At the HSE06 level, Be on Ga's site next to Hf on Ga's site in beta-Ga2O3 (C2/m) (charge +1, spin 1/2, on the Ga site with 4 O at a mean 1.84 Å and the Ga site with 6 O at a mean 2.00 Å, about C1 symmetry, nucleus: Ga with 6 O at 1.92 to 2.11 Å, 2.11 Å from the atom with the most spin) (remark: the isotropic part lacks core polarization) shows a gallium-69 contact hyperfine constant of -45.8 MHz and an axial hyperfine coupling constant b of ⁶⁹Ga (with A∥ = a + 2b) of -0.80 MHz.

According to DD-PBE0 on HSE06 geometries, a B–vacancy defect pair (B_Ga–Va_As) in ZB GaAs (charge 0, spin 1/2, about Cs symmetry, nucleus: Ga with 4 As at 2.45 to 2.47 Å, 3.63 Å from the atom with the most spin, mean of 3 alike) (remark: this charge is never the stable one; the isotropic part lacks core polarization) has a gallium-69 contact hyperfine constant of 330 MHz and an axial hyperfine coupling constant b of ⁶⁹Ga (with A∥ = a + 2b) of 7.12 MHz.

At the r2SCAN on HSE06 geometries level, a Ga–vacancy defect pair (Ga_Al–Va_Al) in alpha-Al2O3 (charge -2, spin 1/2, about C1 symmetry, nucleus: Ga with 6 O at 1.81 to 2.19 Å, part of the defect, 4.13 Å from the atom with the most spin) (remark: the isotropic part lacks core polarization; in a test radical the isotropic part was over 25% off the all-electron value) shows a gallium-69 contact hyperfine constant of -5.21 MHz and an axial hyperfine coupling constant b of ⁶⁹Ga (with A∥ = a + 2b) of 0.53 MHz.

At the r2SCAN on HSE06 geometries level, an As–F defect pair (As_N–F_i) in α-GaN (charge 0, spin 1/2, about Cs symmetry, nucleus: Ga with 3 N at 1.93 to 1.95 Å, 1 F at 2.15 Å and 1 As at 2.40 Å, 2.4 Å from the atom with the most spin) (remark: this charge is never the stable one; the isotropic part lacks core polarization; in a test radical the isotropic part was over 25% off the all-electron value) shows a gallium-69 contact hyperfine constant of 25.9 MHz and an axial hyperfine coupling constant b of ⁶⁹Ga (with A∥ = a + 2b) of 21.1 MHz.

At the PBEsol on HSE06 geometries level, Ga on Si's site next to interstitial Na in alpha-quartz SiO2 (P3221) (charge +1, spin 1/2, about C1 symmetry, nucleus: Ga with 4 O at 1.75 to 1.97 Å, part of the defect, 1.97 Å from the atom with the most spin) (remark: HSE06, which gave the structure, may spread the hole too far; the isotropic part lacks core polarization) shows a gallium-69 contact hyperfine constant of -54.5 MHz and an axial hyperfine coupling constant b of ⁶⁹Ga (with A∥ = a + 2b) of -0.97 MHz.

According to PBEsol on HSE06 geometries, Pd at the Ga position (Pd_Ga) in zinc blende GaP (F-43m) (charge 0, spin 3/2, about Td symmetry, nucleus: Ga with 4 P at 2.36 Å, 6.67 Å from the atom with the most spin, mean of 12 alike) (remark: the ground state is unsure; the isotropic part lacks core polarization) has a gallium-69 contact hyperfine constant of -2.23 MHz and an axial hyperfine coupling constant b of ⁶⁹Ga (with A∥ = a + 2b) of -0.08 MHz.